1. NiTaO4 (110) [I41md, tetragonal], t_film = 7.0 Å: PBEsol+DMFT largest persistent d-electron local moment in the paramagnet 1.027 μ_B, largest instantaneous d-electron local moment 1.380 μ_B
2. La2Mn3RhP4 [P-4m2, tetragonal], neutral phosphorus vacancy (next to 4 Mn), periodic cell with 30 atoms: PBEsol+DMFT largest persistent d-electron local moment in the paramagnet 3.137 μ_B, largest instantaneous d-electron local moment 3.380 μ_B
3. V4C2PS [P-6m2, hexagonal]: PBEsol+DMFT largest persistent d-electron local moment in the paramagnet 0.230 μ_B, largest instantaneous d-electron local moment 1.802 μ_B
4. Cr2Al3 [P4132], (001) surface, 8.1 Å film: PBEsol+DMFT largest persistent d-electron local moment in the paramagnet 2.103 μ_B, largest instantaneous d-electron local moment 2.818 μ_B
5. ScRh2CoB [P4/mmm, tetragonal]: PBEsol+DMFT largest persistent d-electron local moment in the paramagnet 0.657 μ_B, largest instantaneous d-electron local moment 1.490 μ_B
6. Fe3Co2Pd [P4/mmm], (110) surface, 7.7 Å film: PBEsol+DMFT largest persistent d-electron local moment in the paramagnet 2.830 μ_B, largest instantaneous d-electron local moment 2.949 μ_B
7. BiFeO3 [R-3c, rhombohedral]: PBEsol+DMFT largest persistent d-electron local moment in the paramagnet 4.666 μ_B, largest instantaneous d-electron local moment 4.697 μ_B
8. MnCo2Ge [Fm-3m]: PBEsol+DMFT largest persistent d-electron local moment in the paramagnet 3.401 μ_B, largest instantaneous d-electron local moment 3.580 μ_B